Simulation summary

compound	space group	system	theory	result
PdPtGe<sub>2</sub>	P4mm, No. 99	started as P4mm	AM05	density of states at the Fermi level 0.160 states/eV per atom; mean Fermi velocity 9.475 10⁵ m/s
Al3PAs2	P3m1	-	PET-OMAD-S (machine-learned potential)	bulk modulus 72 GPa